DFT results

At the PET-OMat-S (machine-learned potential) level, AuZn5 (P2_1/m) shows a lowest Γ-point phonon frequency excluding acoustic modes (imaginary reported as negative) of 31.72 cm-1.
According to PBEsol, LaLi5 (F-43m) has a lowest Γ-point phonon frequency excluding acoustic modes (imaginary reported as negative) of 137.2 cm-1.